{"compound": "full-Heusler MnRu₂Sn", "method": "SevenNet-0 (machine-learned potential)", "remark": "not the ground state", "lowest ω_opt(Γ) (< 0 if imaginary) [1/cm]": 78.40}
{"compound": "ZnSiN₂", "space_group": "#156", "system": "under 12 GPa", "method": "r2SCAN0", "theoretical smallest direct gap [eV]": 3.404}
{"compound": "ordered Cd₀.₇₅Hg₀.₂₅Te", "space_group": "#160", "system": "+1.5% [11̄00] uniaxial strain", "method": "Stillinger-Weber (force field)", "remark": "without LO-TO splitting", "highest Γ-point phonon frequency [1/cm]": 201}
{"compound": "La₆Al₂O", "space_group": "#225", "system": "+0.75% [110] uniaxial strain", "method": "DFT-HSE06", "theoretical energy gap [eV]": 0.00}
{"compound": "CsZnTlF₄", "space_group": "#107", "system": "+3% strain along the [001] axis, no transverse cell relaxation", "method": "SevenNet-0 (machine-learned potential)", "E(ε) − E(0) [meV atom⁻¹]": 1.492, "uniaxial stress σ (positive in tension) [GPa]": 0.688}
{"compound": "La₂AgIn₃", "space_group": "#156", "system": "under 6 GPa", "method": "PET-MAD-S 1.6 (machine-learned potential)", "remark": "without LO-TO splitting", "highest Γ-point phonon frequency [1/cm]": 178}
{"compound": "Sn₂O₃", "space_group": "#12", "system": "(001) plane strained biaxially by -1%", "method": "DFT (LDA)", "E(ε) − E(0) [meV atom⁻¹]": 1.357, "mean in-plane stress (negative in compression) [GPa]": -1.502}
{"compound": "ordered AuTlI₁.₅Br₂.₅", "space_group": "#1", "system": "(001) plane strained biaxially by +1.5%", "method": "r2SCAN+rVV10", "longest Tl bond length in the first coordination shell [Å]": 4.280, "strain along the (001) plane normal [%]": -1.101}
{"compound": "La₂AuCu", "space_group": "#6", "method": "DFT-PBEsol", "Poisson's ratio (Hill)": 0.407, "longitudinal wave velocity of the polycrystalline aggregate [km/s]": 2.969, "polycrystalline shear wave velocity [km/s]": 1.175, "Debye temperature from elastic wave velocities [K]": 134.9}
{"compound": "ordered Y₂In₀.₅Ga₁.₅Se", "space_group": "#6", "method": "MS1", "remark": "doubtful: it includes the strain energy of another functional's geometry", "ΔEf [eV atom⁻¹]": -1.18}
{"compound": "Ga2ScAsS3", "space_group": "Cm", "method": "r2SCAN+D3(BJ)-ATM", "remark": "doubtful", "static relative permittivity": 9.9}
{"compound": "Zr₇Au", "space_group": "#123", "method": "DFT-PBEsol", "remark": "without LO-TO splitting", "highest Γ-point phonon frequency [1/cm]": 189}
{"compound": "NaYSeTe", "space_group": "R3m", "method": "PET-MAD-S 1.6 (machine-learned potential)", "ΔEf [eV atom⁻¹]": -1.80}
{"compound": "rock-salt InTe", "system": "-3% strain along the [111] axis, no transverse cell relaxation", "method": "HISS", "DOS near EF (about ±0.2 eV) [states/eV per atom]": 0.420, "mean Fermi speed [10⁵ m/s]": 10.54, "E(ε) − E(0) [meV atom⁻¹]": 6.003, "uniaxial stress σ (positive in tension) [GPa]": -1.938}
{"compound": "K₂CaPbO₄", "space_group": "#10", "method": "DFT-PBEsol", "average volume per atom [Å3/atom]": 15.6}
{"compound": "HfSn₂S₅Se", "space_group": "#8", "system": "-4.5% [001] uniaxial strain", "method": "PET-MAD-S 1.6+D3(BJ) (machine-learned potential)", "remark": "without LO-TO splitting", "highest Γ-point phonon frequency [1/cm]": 341}